Within a mean-field microkinetic model on optB88-vdW//rev-vdW-DF2 (worse than guessing on published processes), thermal ALD of Ru on Ru(10-11) from Ru(dmbd)(CO)3, then H2O (doses: 10 Pa for 2 s then 100 Pa for 10 s, with 5 s purges, dmbd: 2,3-dimethylbutadiene) (remark: this model missed its lab check; the precursor already loosens a ligand as it lands; the model has no sink for the precursor's carbon, so any that stays limits growth; no sign that the precursor is stable) is found to have a highest temperature of the ALD window (scanned from 50 to 400 °C) of 400 °C.

Within HISS, Sc_{Hf} in ordered Hf₀.₅Zr₀.₅O₂ [Pc, no. 7] (N↑ − N↓ equivalent to 1 μB at q = 0 and 0 μB at q = -1) (remark: the same atoms are lower as another defect; the host itself traps this carrier about as well; this method missed its lab check) is found to have a transition level above valence band (0/-1) of 1.27 eV and a transition level below conduction band (0/-1) of 5.23 eV.

Ge on Y's site next to a vacancy of O in cubic Y2O3 [Ia-3] (charge +1, on the Y site with 6 O at 2.25 to 2.33 Å, atom: Y with 5 O at 2.19 to 2.28 Å, 2.4 Å from the defect) was studied in PBEsol ΔSCF on r2SCAN geometries (remark: such values missed their lab check, which had only other elements), where its core-level Y 3d binding-energy shift (relative to the same site in the perfect crystal) equals 0.44 eV and its core-level Y 3d binding-energy shift (relative to the mean over Y's sites in the perfect crystal) equals 0.41 eV.

Within RPBE//r2SCAN+rVV10, the reaction N-Ta(NtBu)(NEt2)2* + N2H4 → N-Ta(NtBu)(NEt2)(NHNH2)* + HNEt2 (co-reactant's ligand exchange; following N-H* + Ta(NtBu)(NEt2)3 → N-Ta(NtBu)(NEt2)2* + HNEt2; the grafted Ta is bonded to one NH of the surface) on β-Si3N4(0001) with 6.0 NH2 and 6.0 NH per nm² (1.50 nm² cell) (remark: r2SCAN+rVV10 missed its lab check on barriers; a higher saddle may lie on the way) is found to have an activation barrier (from the adsorbed state) of 1.19 eV, a transition-state energy (relative to the separated reactants) of 1.50 eV and a reverse barrier (from the adsorbed products) of 0.54 eV.

the loss of one H atom from adsorbed CH₃CHC to the Si/Ti-terminated Ti₅Si₃(0001) surface, leaving CH₂CHC* and H* was studied in harmonic transition-state theory on optB88-vdW//rev-vdW-DF2 (remark: the same calculation in rev-vdW-DF2 missed its lab check on barriers; the program warned about an electronic state; the barrier may be too low, as DFT didn't follow the whole path), where its log10 of the forward rate constant in s⁻¹ (200 °C) equals 7.3, its log10 of the forward rate constant in s⁻¹ (300 °C) equals 8.3, its log10 of the forward rate constant in s⁻¹ (400 °C) equals 9.1 and its log10 of the backward rate constant in s⁻¹ (300 °C, per site at unit coverages) equals -0.7.

A recoiling In atom in InP [F-43m] (bonded to 4 P, 144-atom cell at 0 K, kicked about 3° off [111], 3° from pointing at a bonded neighbour, on a line that passes 0.1 Å from the P atom 2.5 Å ahead, one trajectory after a recoil of 11.9 eV) was studied in r2SCAN molecular dynamics, where its potential energy over the perfect crystal's (at 834.96 fs) equals 8.79 eV.

Within HSE06, a nearest-neighbor Ca_{Ga}–Si_{Ga} pair in gallium(III) nitride (most favourable atomic arrangement for each defect charge) (remark: not checked against measurements) is found to have a relaxation volume (charge +1, Fermi level at the valence band top) of 5.8 Å³, a relaxation volume (charge +1, Fermi level at the conduction band bottom) of 11.9 Å³, a slope of the formation energy with tensile biaxial strain in the (001) plane (charge +1, Fermi level at the valence band top) of -180 meV/%, a slope of the formation energy with tensile strain under uniaxial stress along [100] (charge +1, Fermi level at the valence band top, minimum over orientations) of -89 meV/% and a slope of the formation energy with tensile strain under uniaxial stress along [100] (charge +1, Fermi level at the valence band top, maximum over orientations) of -44 meV/%.

the product complex for the gas-phase ligand-exchange reaction RuCl₄ + AlH(CH₃)₂ → RuHCl₃ + Al(CH₃)₂Cl (S = 0) was studied in r2SCAN-D4//ωB97X-D3(BJ) (remark: not checked against measurements; a ground state's spin is unsure; spin-contaminated), where its enthalpy at 298 K relative to the separated reactants equals -252.2 kJ/mol.

Within r2SCAN ΔSCF on r2SCAN+rVV10 geometries, a C atom (bonded to 3 H and C; one of 3 alike) of intact adsorbed tBuOH on clean NiSi(010) surface (indexed in Pnma with b as the shortest axis) (0.89 nm⁻² coverage) (remark: not checked against measurements; the thin slab distorts; the surface is metastable, as it has a lower form; the hole is probably overscreened in this small cell) is found to have a core-level C 1s binding-energy shift (relative to C bonded to 3 H and C in gaseous tBuOH, after adding the adsorbate-free surface's work function) of -0.34 eV and a final-state (screening) part of the C 1s shift (relative to C bonded to 3 H and C in gaseous tBuOH, after adding the adsorbate-free surface's work function) of -1.85 eV.

Within HISS, interstitial H near the interface of HfO2/SiO2 on Si0.5Ge0.5(001) strained to Si (1.3 Å into the amorphous SiO2 from interface 1, the upper (001) face of Si0.5Ge0.5 against SiO2, bonded to 1 Si at charge +1, bonded to 1 Si at charge -1) (remark: one site in one model; a metastable level in HSE06; its rebonding leaves an atom further out short of a bond; not converged with the cell's size; the same calculation in HSE06 missed its lab check) is found to have a transition level above valence band of Si0.5Ge0.5 (+1/0) of 0.12 eV.

The reaction Ni(CO)4 → Ni(CO)3* + CO* (dissociative adsorption) on bare Co(0001) facet (lateral cell area of 0.84 nm²) was studied in RPBE//r2SCAN+rVV10 (remark: not checked against measurements), where its adsorption energy before reaction (negative if bound) equals -1.23 eV and its reaction energy (from the separated reactants to the product) equals -1.59 eV.

a short-circuited Cu(001)/PbTiO₃(001)/Cu(001) capacitor with a tetragonal P4mm film (TiO₂-terminated bottom, PbO-terminated top, 16 cation monolayers, fcc Cu electrodes strained to match the film, abrupt single-domain supercell, polarization pointing toward the top electrode) was studied in r2SCAN+rVV10 (remark: not checked against measurements; the electrode is strained by up to 8.7%), where its out-of-plane strain in the film's middle (relative to the bulk at the same in-plane lattice) equals -1.0 %.